We ran DD-r²SCAN on the Mg_Si–Ge_Si pair in 4H-carborundum (on the hexagonal site of Si and the quasi-cubic site of Si, net spin 2 μB at charge 0 and 1 μB at charge -1) (remark: the pair isn't bound at some charges; the carrier changes its orbital on the way; from an extrapolated curve; such barriers missed their lab check, and real ones can be far lower) and found that its classical hole capture barrier at charge -1 from the configuration coordinate diagram is 0.23 eV.
We ran r²SCAN-D4/SMD//B3LYP-D4 with no outer waters and a literature proton hydration energy on the aqueous deprotonation step [TeO2(OH)]⁻ → [TeO3]²⁻ + H⁺ (remark: the same calculation in ωB97M-V/SMD missed its lab check; the method's mean absolute error on like measurements is 4.0 log units) and found that its negative base-10 logarithm of the acid dissociation constant at 25 °C is 18.4.
When randomly distributed substitutional Ru on Al sites in RuAl (ruthenium monoaluminide) [Pm-3m] (2.8 per 100 lattice sites, or 6% of the Al sites, begun with parallel moments, atoms at rest, averaged over directions) is calculated with PBEsol + Kubo-Greenwood, the spin-up residual resistivity (spin parallel to the initial moments) is 41 μΩ·cm and the residual electrical resistivity of the down-spin subband alone (initial moments taken as spin up) is 38 μΩ·cm.
We ran PBEsol on zinc blende Al0.75Sc0.25N with Zn on 4.17% of the cation sites and Hf on 4.17% of the cation sites (stress-free, one quasi-random Al32Sc12Hf2Zn2N48 cell) (remark: not checked against measurements) and found that its energy referenced to the wurtzite polymorph is 100.3 meV per formula unit.
When an ordered monolayer of the thiol C11H22S (R-SH → RS* + ½ H2, R = undec-10-enyl) on clean (100) facet of TiN (3.2 molecules per nm², 2 per cell) is calculated with rev-vdW-DF2 (remark: this kind of calculation missed its lab check; such changes were mostly too negative), the change in work function after coating (Δφ) is 1.04 eV.
When Cu_Zn at the (111) intrinsic stacking fault in ZnS (zinc monosulfide) [F-43m] (charge -1) is calculated with HSE06 on r²SCAN geometries (remark: not checked against measurements), the dopant segregation energy at the site closest to the fault plane, taken from the side of the polar fault with the lower dopant energy, negative values meaning segregation is favored is 0.030 eV and the dopant segregation energy at the most favorable site near the fault, taken from the side of the polar fault with the lower dopant energy, negative values meaning segregation is favored is -0.004 eV.
We ran r²SCAN+rVV10 on the reaction Te (adatom) + As (top layer) → Te (top layer) + As (adatom) (incorporation of an adatom) on bare AlAs(110) (1.36 nm² cell) and found that its change in the cell's outward dipole (with Te in the top layer, and the As atom that it displaced as an adatom nearby, from the slab with Te as an adatom) is -0.07 e Å.
When an N atom (in C12H33N4Zr; bonded to 2 C and Zr; one of 3 alike) of reacted Zr(NEtMe)4 (turned into C12H33N4Zr (with H from the slab, on O)) on amorphous Al2O3 with 7.2 OH groups/nm² (coverage 0.45 per nm²) is calculated with r²SCAN+rVV10 (remark: one small patch, and a learned potential made the glass; the surface is metastable, as it has a lower form; other products may be lower), the internuclear distance of the nitrogen-carbon bond is 1.46 Å, the internuclear distance of the nitrogen-zirconium bond is 2.06 Å and the perpendicular height above the outermost heavy atom of the adsorbate-free substrate is 2.1 Å.
When Ni_i diffusion in zincblende boron monoarsenide (path: the lowest for long-range travel, charge 0) is calculated with r2SCAN (remark: not checked against measurements), the migration energy ΔEm is 1.07 eV, the volume of migration, defined as +∂Em/∂p is 1.1 Å³, the dE_m/dε for in-plane biaxial strain, (001) plane (ε > 0 in tension) is -15 meV/%, the min. dE_m/dε over orientations (uniaxial stress ∥ [110], tensile ε > 0) is -16 meV/% and the max. dE_m/dε over orientations (uniaxial stress ∥ [110], tensile ε > 0) is 1 meV/%.
When an ordered monolayer of the phosphonic acid C10H6F17O3P (R-PO(OH)2 → RPO3H* + ½ H2, R = 1H,1H,2H,2H-perfluorodecyl) on bare WC(0001), ending in W (3.42 molecules per nm², 1 per cell) is calculated with r²SCAN+rVV10 on rev-vdW-DF2 geometries (remark: this kind of calculation missed its lab check; such changes were mostly too negative), the change in work function after coating (Δφ) is -0.89 eV.
We ran HSE06+D3(BJ) on interstitial oxygen close to the interface of a-Al2O3 on 1L MoS2 (2.1 Å into the amorphous Al2O3 from interface 1, bonded to 1 Al + 1 O at charge +2, bonded to 2 Al + 1 H at charge -2) (remark: one site in one model; one charge is only metastable; the glass itself may hold the carrier; its depth differs with its charge; this method missed its lab check) and found that its (+1/0) charge transition level above the VBM of monolayer MoS2 is -0.17 eV, its depth of the (+1/0) trap level below the conduction band edge of monolayer MoS2 is 2.29 eV, its Fermi level above the amorphous Al2O3 VBM at which charge states +1 and 0 have equal formation energy is 0.46 eV and its Ec − E(+1/0), amorphous Al2O3 is 4.98 eV.
We ran rev-vdW-DF2 on the reaction AlBr2I* → AlBrI* + Br* on Al-terminated D023-ZrAl3(110) (remark: this method missed its lab check) and found that its forward activation barrier from the adsorbed reactant is 0.02 eV and its ETS − E(gas-phase reactant) is -2.46 eV.
We ran r²SCAN+rVV10 on rescaled rev-vdW-DF2 geometries on Mg substituting for one N atom 0.8 Å below the N-terminated (10-11) surface of TaN in the ε phase (Mg relaxes off the site) (remark: the same calculation in rev-vdW-DF2 missed its lab check on pure metals; reference state: metastable, as a structure with a displaced host atom lies over 1 eV lower) and found that its energy change on moving the impurity to this site from an equivalent site 4.8 Å below the surface is -9.23 eV.
We ran r²SCAN ΔSCF on r²SCAN+rVV10 geometries on a surface Zr atom (bonded to 6 O, and to I of the adsorbate; 1.5 Å below the adsorbate-free surface's top heavy atom) beside intact adsorbed SiH2I2 on hydroxylated monoclinic ZrO2(-111), with 4.5 bridging OH per nm² (coverage 0.75 per nm²) (remark: its lab check passed, but had no case like this; its calibration, in a metal, may not carry over; at best metastable, as a reacted form is lower; a bond of the surface opens; less sure for a transition metal in a compound) and found that its binding energy Eb of the zirconium 3d5/2 level with respect to the vacuum level of the surface without adsorbates (calibrated to one measured line) is 186.16 eV.
We ran PBEsol on the band of the bend of OH bonded to In and Zr (the highest in wavenumber of 3 such; one mode per cell) at the reacting site after the step O-ZrCl3* + H2O → O-ZrCl2(OH)* + HCl (earlier: ZrCl4 binds at O-H and loses Cl as HCl) on amorphous InGaZnO4 with 6.9 OH/nm² (1.2 nm² cell) (remark: not checked against measurements; one small patch, and a learned potential made the glass; other bonds also changed, which the equation doesn't show; the product may have lower forms) and found that its IR band intensity per simulation cell (electric field along the surface normal) is 10 km/mol.
We ran r2SCAN on a Zn atom (bonded to 4 O; 1.86 Å from the defect) at an O vacancy (charge 0; the missing O was bonded to 1 In and 2 Zn; nearest metals Zn at 1.6 Å, In at 1.6 Å, Zn at 1.9 Å, Ga at 3.4 Å and Ga at 3.6 Å) in amorphous oxide with a metal composition of In:Ga:Zn = 1:2:1 (remark: such values missed their lab check; a learned potential made the glass) and found that its C_Q(⁶⁷Zn) is -21.5 MHz and its EFG tensor asymmetry is 0.65.